DFT results

Ga1 Nb2 O8 Sc1 [P-1, No. 2], ε_biax = +4.5% in the (010) plane, all other strains zero | r2SCAN | hole effective mass m_h* harmonically averaged over directions 2.113 m_0 | strain-induced change in total energy 60.71 meV per atom | mean in-plane normal stress in the tension-positive convention 18.02 GPa
C10H4Cl2N2S [P-1] | r2SCAN+D3(BJ) (remark: doubtful) | hole effective mass m_h* harmonically averaged over directions 1.692 m_0
ZnSiCl6 [R-3] | LDA (remark: doubtful) | hole effective mass m_h* harmonically averaged over directions 1.903 m_0
Au1 Ca1 Ge1 Na1 S4 [C2, No. 5], -4.5% (010) biaxial strain | r2SCAN | hole effective mass m_h* harmonically averaged over directions 0.808 m_0 | mean in-plane normal stress in the tension-positive convention -3.930 GPa
Hg1 Pb1 S3 Se1 Zn2 [Cm, No. 8] | r2SCAN | hole effective mass m_h* harmonically averaged over directions 0.522 m_0
LGSe (LiGaSe2) [P-4m2, No. 115] | TASK (remark: doubtful) | hole effective mass m_h* harmonically averaged over directions 0.812 m_0
Hg1 Mg1 Te2 [P63mc, No. 186] | PBEsol (remark: doubtful: the gap is so narrow that the bands may be inverted) | hole effective mass m_h* harmonically averaged over directions 0.116 m_0
Na2ThSb2 [P-3m1], +2.25% shear strain between [1-100] and [11-20] | HSE06 | hole effective mass m_h* harmonically averaged over directions 0.332 m_0 | strain-induced change in total energy 1.216 meV per atom | τ 0.549 GPa
O5 Ta1 V1 [Pmc21, No. 26], +3% (001) biaxial strain | PBEsol (remark: doubtful) | hole effective mass m_h* harmonically averaged over directions 5.556 m_0
NiCo2HfO6 [R3], +2.4% biaxial strain in the (0001) plane | HSE06 | hole effective mass m_h* harmonically averaged over directions 6.740 m_0 | max. atomic spin moment m_s 1.726 μB
As2 Br2 Mo1 W1 [P3m1, No. 156], +2% (0001) biaxial strain | r2SCAN+D3(BJ) (remark: doubtful) | hole effective mass m_h* harmonically averaged over directions 3.978 m_0
As1 Ca1 Hg1 [C2/m, No. 12] | r2SCAN | hole effective mass m_h* harmonically averaged over directions 0.330 m_0 | modulus of rigidity (Hill average) 22.95 GPa | polycrystalline Young's modulus (Hill) 59.77 GPa | ν_VRH 0.302 | polycrystalline longitudinal sound velocity 3.450 km/s | polycrystalline shear wave velocity 1.838 km/s
LiNbOsSn [F-43m] | MS0 | hole effective mass m_h* harmonically averaged over directions 0.467 m_0
Cu2 O4 Sc1 Y1 [P-3m1, No. 164] | mBJ (remark: doubtful) | hole effective mass m_h* harmonically averaged over directions 4.180 m_0
C8H6Se2 [P21/c, No. 14], pressure: 2 GPa | rVV10 | hole effective mass m_h* harmonically averaged over directions 1.804 m_0
C2 N2 Se3 [Pnma, No. 62], pressure: 1 GPa | rVV10 (remark: doubtful) | hole effective mass m_h* harmonically averaged over directions 1.097 m_0
hexagonal strontium nickelate [P63/mmc, No. 194] | HISS (remark: doubtful) | hole effective mass m_h* harmonically averaged over directions 1.931 m_0
Al1 N2 Sc1 [Pca21, No. 29] | LDA | hole effective mass m_h* harmonically averaged over directions 0.728 m_0
Be1 Li2 Si1 Te4 [P1, No. 1] | PBEsol | hole effective mass m_h* harmonically averaged over directions 0.601 m_0
Al6P4SbAs [C222] | HLE16 | hole effective mass m_h* harmonically averaged over directions 0.374 m_0
Cd4 Hg3 S6 Se1 [R3m, No. 160] | r2SCAN | hole effective mass m_h* harmonically averaged over directions 0.190 m_0
tungsten telluride (WTe2) [P-6m2, No. 187], ε_biax = -1.5% in the (0001) plane, all other strains zero | GLLB-SC | hole effective mass m_h* harmonically averaged over directions 0.616 m_0
Hf2TeOH2Br2 [Pm] | rev-vdW-DF2 (remark: doubtful) | hole effective mass m_h* harmonically averaged over directions 0.892 m_0
Ni1 O4 Pt1 [P-3m1, No. 164], -1% [0001] uniaxial strain | TM (remark: doubtful: the gap is so narrow that the bands may be inverted) | hole effective mass m_h* harmonically averaged over directions 2.416 m_0
Al1 In1 O6 W1 [P-31c, No. 163], +1.2% (11-20) biaxial strain | r2SCAN (remark: doubtful) | hole effective mass m_h* harmonically averaged over directions 1.949 m_0
rock-salt calcium sulphide | SCAN | hole effective mass m_h* harmonically averaged over directions 0.529 m_0
Hg2Pb3SSe4 [R3m] | r2SCAN | hole effective mass m_h* harmonically averaged over directions 0.618 m_0
C9H8BrNO2 [P-1] | r2SCAN+D3(BJ) | hole effective mass m_h* harmonically averaged over directions 1.679 m_0
thiourea (CH4N2S) [P-421m, No. 113] | rMGGAC (remark: doubtful) | hole effective mass m_h* harmonically averaged over directions 2.422 m_0
O8 Si1 Y4 [C2/m, No. 12] | PBEsol (remark: doubtful) | hole effective mass m_h* harmonically averaged over directions 4.056 m_0
indium(III) oxide (In2O3) [C2/m, No. 12], pressure: 5 GPa | MS2 | hole effective mass m_h* harmonically averaged over directions 1.191 m_0
Ge2H2Cl4 [P21/c] | r2SCAN+D3(BJ) (remark: doubtful) | hole effective mass m_h* harmonically averaged over directions 2.611 m_0